| Formula | Space group | Method | Result |
|---|---|---|---|
| Ba2Sc2Si2O | No. 139 | r2SCAN+rVV10 | real dielectric function ε1(633 nm) 5.6; imaginary part of the dielectric function at 633 nm 10 |
| SrZn2Sn2 | No. 12 | r2SCAN | cell volume per atom 25 Å3/atom |
| La3YFe4O12 | No. 6 | r2SCAN+U | electric field gradient Vzz at Y -7.21 ×10²¹ V/m²; η of the EFG at Y 0.21 |
| CoIr3 | No. 166 | r2SCAN | Co 3d projected DOS at the Fermi level (states/eV per Co atom) 1.10; Ir 5d projected DOS at the Fermi level (states/eV per Ir atom) 0.77 |
| SrPd2InSn | No. 129 | r2SCAN | absolute value of eQV_zz/h at the indium nucleus 29.3 MHz; highest In NQR frequency 4.88 MHz; electric field gradient Vzz at Sn -0.29 ×10²¹ V/m²; η of the EFG at Sn 0.00 |
| SnNbTe2 | No. 187 | r2SCAN+rVV10 | Im ε_inter at ħω = 0.5 eV 32; Im ε_inter at ħω = 0.75 eV 23; Im ε_inter at ħω = 1 eV 10; Im ε_inter at ħω = 1.25 eV 10; Im ε_inter at ħω = 1.5 eV 11; Im ε_inter at ħω = 2 eV 15 |
| Zr3RuIr2Ga3 | No. 189 | r2SCAN | electric field gradient Vzz at Zr -3.55 ×10²¹ V/m²; η of the EFG at Zr 0.76; absolute value of eQV_zz/h at the zirconium nucleus 15.1 MHz; highest Zr NQR frequency 4.15 MHz; electric field gradient Vzz at Ru 15.9 ×10²¹ V/m²; η of the EFG at Ru 0.00 |
| Rb2Ce2HfS6 | No. 12 | r2SCAN+rVV10 | unsigned on-site spin magnetic moment (Ce, w/ SOC) 0.96 μ_B; total spin mag. moment incl. SO coupling 1.98 μB per formula unit |
| NaCu2UI8 | No. 2 | r2SCAN+U | ΔE_hull 35 meV atom⁻¹; mass density 4.94 g/cm^3 |
| LaFeCoC2 | No. 119 | r2SCAN | compression modulus 181 GPa |
| Pb2MgCl6 | No. 136 | r2SCAN+rVV10 | CBM effective mass 1.10 m₀ |
| YbHgPb | No. 194 | r2SCAN | mean ε2 over 800–2500 nm (interband only, no Drude term) 44 |
| Ti2Cu2GeSiAs2 | No. 115 | r2SCAN | Bader partial charge averaged over Ti sites 1.41 e; Bader partial charge averaged over Cu sites 0.11 e; Bader partial charge averaged over Ge sites -0.65 e; Bader partial charge averaged over Si sites -0.40 e; Bader partial charge averaged over As sites -1.00 e |
| Li3Rh2Zn | No. 70 | r2SCAN | cell volume per atom 13 Å3/atom |
| Sc2RuSnC | No. 123 | r2SCAN | N(EF) with SOC 0.51 per eV per atom |
| LiEu2H4 | No. 139 | r2SCAN | Eu 5d projected DOS at the Fermi level (states/eV per Eu atom) 0.91; Eu 4f projected DOS at the Fermi level (states/eV per Eu atom) 0.63; H 1s projected DOS at the Fermi level (states/eV per H atom) 0.042 |
| LiSr2MnH6 | No. 225 | r2SCAN shifted to the HSE06 gap | n(0) 2.08; optical dielectric constant 4.31; index of refraction at 589 nm 2.15; νd 21; energy at which direct absorption first reaches 1 per micrometre 3.56 eV; theoretical absorption onset relative to the band gap 0.22 eV |
| Ac2OsO6 | P21/c | r2SCAN | electron effective mass for density of states calculations 8.9 m₀; CB effective density of states at 300 K 6.7e+20 per cm³; energy offset of the next same-spin conduction band 0.49 eV; valence-band hole effective mass 6.5 m₀; density of states effective mass of holes 5.9 m₀; valence band effective density of states Nv at 300 K 3.6e+20 per cm³ |
| Sr3Ni4Cu4 | I-43m | r2SCAN | absolute value of eQV_zz/h at the nickel nucleus 6.02 MHz; highest Ni NQR frequency 3.01 MHz; electric field gradient Vzz at Cu -5.33 ×10²¹ V/m²; η of the EFG at Cu 0.00; absolute value of eQV_zz/h at the copper nucleus 28.3 MHz; highest Cu NQR frequency 14.2 MHz |
| ZnCrTeO6 | P-31c | r2SCAN | magnetic moment per atom 0.2 μB/atom |
| Pd6Sb2P | P-62m | r2SCAN | ΔEf -0.4 eV per atom |
| Li2AtBr | P3m1 | r2SCAN shifted to the HSE06 gap with spin–orbit coupling | n(0) 1.84; optical dielectric constant 3.38; index of refraction at 589 nm 1.89; static electronic birefringence 0.006; Δn at 589 nm 0.005; νd 21 |
| CaMg3Pt | No. 11 | r2SCAN | theoretical bandgap energy 0.0 eV |
| CsTlAg2Br4 | No. 23 | r2SCAN+rVV10 | theoretical bandgap energy 2.3 eV |